Cd₄SbB₃O₁₀ (space group Cm) by MACE-MPA-0 (machine-learned potential) (remark: without LO-TO splitting) -> highest zone-center phonon 1292 cm⁻¹
H₂CdGeO₄ (space group Pm) by SevenNet-l3i5 (machine-learned potential) (remark: without LO-TO splitting) -> highest zone-center phonon 2739 cm⁻¹
MgCd₂Zn₃O₆ (space group P3m1) by PET-OMat-S (machine-learned potential) (remark: without LO-TO splitting) -> highest zone-center phonon 576 cm⁻¹
ordered Ba₀.₅Sr₀.₅HfO₃ (space group Fm-3m) by optB88-vdW (remark: without LO-TO splitting) -> highest zone-center phonon 832 cm⁻¹
ordered ZnSe₀.₅Te₀.₅ (space group R3m) by SevenNet-l3i5 (machine-learned potential) (remark: without LO-TO splitting) -> highest zone-center phonon 193 cm⁻¹
Ru₂NiGe₂Si (space group P3m1) by MACE-MPA-0 (machine-learned potential) (remark: without LO-TO splitting) -> highest zone-center phonon 216 cm⁻¹
ordered Sc₀.₅Al₀.₅N (space group P-3m1), under biaxial strain of -0.75% in the (0001) plane by PET-OMAD-S (machine-learned potential) (remark: without LO-TO splitting) -> highest zone-center phonon 749 cm⁻¹
Li₃Ag (space group Fm-3m) by PET-OMat-S (machine-learned potential) (remark: without LO-TO splitting) -> highest zone-center phonon 353 cm⁻¹
ordered Cd₀.₅Hg₀.₅Te (space group P3m1), -3% strain along the [11-20] axis, no transverse cell relaxation by PBEsol+D3 (remark: without LO-TO splitting) -> highest zone-center phonon 177 cm⁻¹
1T-platinum diselenide, [0001] axis strained uniaxially by +1% by rev-vdW-DF2 (remark: without LO-TO splitting) -> highest zone-center phonon 221 cm⁻¹
InBSb₂ (space group P3m1) by revPBE (remark: without LO-TO splitting) -> highest zone-center phonon 491 cm⁻¹
hcp iron (space group P6₃/mmc), [11-20] axis strained uniaxially by -1.5% by PET-OMAD-S (machine-learned potential) (remark: without LO-TO splitting) -> highest zone-center phonon 292 cm⁻¹
RuCuAl (space group F-43m), +3% biaxial strain in the (111) plane by PET-MAD-S 1.6 (machine-learned potential) (remark: without LO-TO splitting) -> highest zone-center phonon 278 cm⁻¹
antimony trisulfide (space group R-3m) by PBE+D3(BJ) (remark: without LO-TO splitting) -> highest zone-center phonon 289 cm⁻¹
ZrSn₃S₄Se₄ (space group P3m1) by PET-MAD-S 1.6+D3(BJ) (machine-learned potential) (remark: without LO-TO splitting) -> highest zone-center phonon 352 cm⁻¹
Ba₂ScTaO₆ (space group P4/mmm), same cell size and shape as Ba₂AlTaO₆ by DFT-PBE (remark: without LO-TO splitting) -> highest zone-center phonon 823 cm⁻¹
Pb3ZrHf2O9 (space group P4/mmm) by DFT-PBEsol (remark: without LO-TO splitting) -> highest zone-center phonon 752 cm⁻¹
Ti₄CN₃ (space group C2/m) by MACE-MPA-0 (machine-learned potential) (remark: without LO-TO splitting) -> highest zone-center phonon 649 cm⁻¹
lanthanum trihydride (space group Fm-3m), [110] axis strained uniaxially by +1% by DFT-PBE (remark: without LO-TO splitting) -> highest zone-center phonon 939 cm⁻¹
TiW (space group Cmmm) by DFT (LDA) (remark: without LO-TO splitting) -> highest zone-center phonon 244 cm⁻¹
barium antimonate (space group P-31m), under biaxial strain of -1.2% in the (0001) plane by CHGNet 0.3.0 (machine-learned potential) (remark: without LO-TO splitting) -> highest zone-center phonon 586 cm⁻¹
palladium (space group R-3m) by DFT-PBEsol (remark: without LO-TO splitting) -> highest zone-center phonon 201 cm⁻¹
AlH3 (space group R-3c), +2% uniaxial strain along [0001] by DFT (LDA) (remark: without LO-TO splitting) -> highest zone-center phonon 1862 cm⁻¹
ferroelectric LiTaO3 (space group R3c) by DFT-PBEsol (remark: without LO-TO splitting) -> highest zone-center phonon 907 cm⁻¹
SnGe3 (space group P-4m2) by DFT-r2SCAN (remark: without LO-TO splitting) -> highest zone-center phonon 263 cm⁻¹
Ga₃SbN₄ (space group Cm) by MACE-MPA-0 (machine-learned potential) (remark: without LO-TO splitting) -> highest zone-center phonon 594 cm⁻¹
LaAgOTe (space group P3m1) by DFT-PBE (remark: without LO-TO splitting) -> highest zone-center phonon 316 cm⁻¹
B1 hafnium nitride, under biaxial strain of +1.5% in the (001) plane by MACE-MPA-0 (machine-learned potential) (remark: without LO-TO splitting) -> highest zone-center phonon 401 cm⁻¹
SnGeHfSiO₈ (space group Imm2) by SevenNet-l3i5 (machine-learned potential) (remark: without LO-TO splitting) -> highest zone-center phonon 803 cm⁻¹
ordered LiTa₀.₅Nb₀.₅O₃ (space group Fm-3m) by MACE-MPA-0 (machine-learned potential) (remark: without LO-TO splitting) -> highest zone-center phonon 957 cm⁻¹
ordered PbHf₀.₅Ti₀.₅O₃ (space group P4/mmm) by DFT-PBE (remark: without LO-TO splitting) -> highest zone-center phonon 771 cm⁻¹
InSn (space group P6₃/mmc), under biaxial strain of +1% in the (11-20) plane by DFT-r2SCAN (remark: without LO-TO splitting) -> highest zone-center phonon 123 cm⁻¹